According to r²SCAN+rVV10, LiMoOsIr (space group F-43m, #216) has a crystallographic density D<sub>x</sub> of 14.81 g/cm3, a decomposition energy (negative if stable) of 114 meV per atom, a cohesive energy of 6.03 eV per atom and a DOS(E<sub>F</sub>) of 0.154 per eV per atom.
According to phonons alone in r²SCAN, at 300 K, CaLuAlSi<sub>2</sub> (space group Pnma, #62) has an electron MFP at 300 K from r²SCAN of 13.3 nm.